Simulation summary

According to GGA-PBEsol, NaLiFe2Bi2 (P4mm) has a V/N of 21.4 Å^3/atom.

At the GW (G0W0 from PBE) level, monoclinic NaOH ((010) in-plane biaxial strain of +1.5%) shows a calculated band gap of 5.79 eV.